crystal; symmetry; system; theory; remark; ²⁹Si A-tensor principal component of least magnitude [MHz]; ²⁹Si A-tensor principal component of second-largest magnitude [MHz]; largest-magnitude principal component of A(²⁹Si) [MHz]
diamond cubic elemental silicon; Fd-3m, no. 227; pair made of a substitutional gold dopant and a substitutional selenium dopant (Au_Si–Se_Si), charge +1, spin 1, about C3v symmetry, nucleus: Si with 4 Si at 2.34 to 2.36 Å, 3.86 Å from the atom with the most spin, mean of 6 alike; HSE06; "the ground state is unsure; the isotropic part lacks core polarization"; -5.01; -5.38; -11.7